First-principles data

InGaZnO4 in the amorphous phase, O atom (of those within 4 Å) whose 1s level changes most at an O vacancy holding one H (charge -1; with two electrons trapped on metals) by LAK ΔSCF on r²SCAN geometries (remark: not checked against measurements; a learned potential made the glass; without the cell's charged background, about 0.2 eV higher per unit of positive charge; some sites may ionize in a larger cell; some sites aren't minima in HSE06; some sites include a lasting rearrangement of the glass; most sites are probably less stable than at charge +1) → core-level O 1s binding-energy shift (relative to its element's mean in the defect-free film, mean over 47 sites) -0.46 eV, core-level O 1s binding-energy shift (relative to its element's mean in the defect-free film, lowest of 47 sites) -1.32 eV, core-level O 1s binding-energy shift (relative to its element's mean in the defect-free film, highest of 47 sites) 0.90 eV, core-level O 1s binding-energy shift (relative to its element's mean in the defect-free film, mean over the 4 sites where it's bonded to 2 Ga and 1 Zn) -0.19 eV, core-level O 1s binding-energy shift (relative to its element's mean in the defect-free film, mean over the 4 sites where it's bonded to 1 Ga and 2 Zn) -0.71 eV, core-level O 1s binding-energy shift (relative to its element's mean in the defect-free film, mean over the 8 sites where it's bonded to 2 In and 1 Ga) -0.29 eV